compound & symmetry & system & method & remark & result & observed \\
\hline
Ir2 La6 Pt1 & P-31m & (2-1-12) slab & PBEsol & - & work function 2.90 eV & - \\
ordered Hg0.2Cd0.8S & R3m & (11-20) slab & r²SCAN+rVV10 & - & surface energy 0.54 J/m² & - \\
Cu2 Nd1 Pt3 & P6/mmm & - & r2SCAN & - & shear modulus 74 GPa; Young's modulus 194 GPa & - \\
Be1 Te2 Zn1 & P-4m2 & - & r²SCAN+rVV10 & - & volume 25.3 Å³ per atom & - \\
Cd7 Ge1 Mg16 Se16 Te8 & Pm & (13-1) slab & r2SCAN & - & surface energy 0.37 J/m² & - \\
bismuth disulfide & C2/m & (001) slab & r²SCAN+rVV10 & - & semilocal electron affinity 3.88 eV; semilocal ionisation energy 5.18 eV & - \\
monazite-type lanthanum arsenate & - & - & HSE06 & - & computed least direct gap 6.47 eV & - \\
La5 Mn5 O16 & P1 & (001) slab & r2SCAN & - & surface energy 1.22 J/m² & - \\
HgZnSn2Sb4 & I-4 & (213) surface & RPBE & - & surface energy 0.28 J/m² & - \\
Ba2MnI6 & P21/c & - & r²SCAN+U+rVV10 & - & magnetic moment 0.00 μB per atom & - \\
Be1 Se2 Zn1 & I-42d & - & HSE06 & - & computed least direct gap 3.60 eV; density 4.86 g/cm³; energy above competing phases 13 meV/atom & - \\
Cd2SnSiAs4 & I-4 & Rh on Sn's site & r²SCAN+rVV10, against HSE06's band edges & - & defect's donor level, below the conduction-band bottom 0.40 eV; defect's acceptor level, above the valence-band top 0.82 eV; defect's deepest level, from the nearer band edge 0.40 eV & - \\
Co3 Ir2 & C2/m & - & r2SCAN & - & shear modulus 103 GPa; Young's modulus 267 GPa & - \\
NbBO4 & I41/amd & - & r²SCAN+rVV10 & - & formation energy -2.86 eV per atom & - \\
B2 Ca1 Ru2 & I4/mmm & - & r2SCAN & another defect is cheaper & energy of the cheapest swap of two unlike atoms 4.21 eV & - \\
La2Zr2O7 & Fd-3m & - & HSE06 & - & computed least direct gap 5.65 eV; computed band gap with spin-orbit coupling 5.62 eV; density 6.06 g/cm³; energy above competing phases -54 meV/atom & density = 6.05 g/cm³ (pyrochlore, ceramic, theoretical X-ray density, XRD lattice constant) \\
kesterite CZTSe & I-4 & - & r2SCAN & - & bulk modulus 64 GPa & - \\
Ga3 La1 Sr1 & Cmcm & - & r²SCAN+rVV10 & - & bulk modulus 50 GPa & - \\
Mg4 Ni1 & I4/m & H_i defect & r2SCAN & - & binding energy of one added H atom 0.22 eV; volume that one added H atom takes up 2.3 Å³; change of the cell's net moment with one H atom added 0.00 μB & - \\
Cd1 Cu2 S1 Se3 Sn1 & Cm & - & r2SCAN & - & density 5.50 g/cm³; energy above competing phases 13 meV/atom; cohesive energy 3.30 eV/atom & - \\
tin & F-43m & spin polarisation off & r²SCAN+rVV10 & - & formation energy 0.04 eV per atom & Sn (grey, Fd-3m): formation enthalpy = -2 kJ/mol, or -0.021 eV/atom (298 K) \\
Ba1 Ca7 Ge16 O40 & Cm & - & r²SCANh & - & computed band gap with spin-orbit coupling 4.43 eV; density 5.26 g/cm³; energy above competing phases 30 meV/atom & - \\
Mg2 Pd3 Y3 & Cmcm & - & r2SCAN & - & formation energy -0.70 eV per atom & - \\
Bi1 Ga1 O6 Te1 & P-31c & - & r²SCAN+rVV10 & - & formation energy -1.55 eV per atom & - \\